Simulation summary

Ca2InN [Cmcm], electrons by HSE06 with spin–orbit coupling => thermopower S with 1e+18 carriers/cm³ at 600 K 19 uV/K, thermopower S with 1e+19 carriers/cm³ at 600 K 19 uV/K, thermopower S with 1e+20 carriers/cm³ at 600 K 18 uV/K, thermopower S with 1e+21 carriers/cm³ at 600 K 1 uV/K
sibirskite (CaBO2(OH)), p-type carriers by r2SCAN with spin–orbit coupling => thermopower S with 1e+18 carriers/cm³ at 600 K 798 uV/K, thermopower S with 1e+19 carriers/cm³ at 600 K 600 uV/K, thermopower S with 1e+20 carriers/cm³ at 600 K 402 uV/K, thermopower S with 1e+21 carriers/cm³ at 600 K 206 uV/K
Cs2PtI6 [Fm-3m, No. 225], electrons in the conduction band by HSE06 with spin–orbit coupling => thermopower S with 1e+18 carriers/cm³ at 600 K -552 uV/K, thermopower S with 1e+19 carriers/cm³ at 600 K -355 uV/K, thermopower S with 1e+20 carriers/cm³ at 600 K -171 uV/K, thermopower S with 1e+21 carriers/cm³ at 600 K -44 uV/K
TaCl4 [C2/m], holes by r2SCAN with spin–orbit coupling (remark: The undoped crystal's own electrons and holes change the coefficient by 10 μV/K or more up to 10¹⁹ per cm³ at 900 K, and the second set's often at heavier doping and lower temperature too. Those values, of which some even have their sign reversed, hang on the gap, and on giving electrons and holes the same relaxation time. r2SCAN usually makes a gap too narrow. HSE06 gives these bands a gap of 2.09 eV; The holes are so heavy that they may hop rather than move in bands, which the calculation assumes) => thermopower S with 1e+18 carriers/cm³ at 600 K 778 uV/K, thermopower S with 1e+19 carriers/cm³ at 600 K 579 uV/K, thermopower S with 1e+20 carriers/cm³ at 600 K 380 uV/K, thermopower S with 1e+21 carriers/cm³ at 600 K 171 uV/K